Calculated properties

crystal  space group  case  theory  remark  conduction-band effective mass [mₑ]
InGa3S4  P3m1  +2% biaxial strain in the (0001) plane, other dimensions held  r²SCAN+rVV10  -  0.20
Ga2AlBN4  Pm  -  GGA-PBE  -  0.29
MgZn3O4  Cc  -  DFT-LDA  -  0.22
Br1 Hg2 I1  I4mm, no. 107  +2% biaxial strain in the (110) plane  DFT-LDA  -  0.25
Ge1 Si11  P-4m2, no. 115  +2.4% biaxial strain in the (001) plane  GFN1-xTB (tight binding)  doubtful: the gap is so narrow that the bands may be inverted  0.39
cubic strontium chloride  -  on the lattice of BaCl2  RPBE  -  0.39
layered lithium cobalt oxide  -  -  GLLB-SC  -  1.74
Al3 N1 P2  P3m1, no. 156  -  TPSS  doubtful: the gap is so narrow that the bands may be inverted  0.18
CaCH2O3Cl  C2/m, no. 12  -1% biaxial strain in the (001) plane  GGA-PBEsol  doubtful  3.07
Al2 Ga1 In1 O6  Cm, no. 8  +4.5% biaxial strain in the (010) plane, other dimensions held  GGA-PBE  -  0.28
Mg2CdZn3O6  P3m1  -2.4% biaxial strain in the (11-20) plane  r²SCAN+D4  -  0.30
N2 S1 Th2  I4/mmm, no. 139  -  GGA-PBEsol  doubtful  0.79